According to rev-vdW-DF2, NiMnP2S6 (C2) ((001) biaxial strain, ε∥ = -3.6%, ε⊥ = 0) has a mean distance to the nearest neighbour of 2.109 Å, a shortest distance from S to its first shell of neighbours of 2.024 Å and a longest distance from S to its first shell of neighbours of 2.027 Å.
At the PBE level, 4H-silicon carbide (P63mc before relaxation) shows an energy relative to the P3m1 structure of -0.25 meV/atom.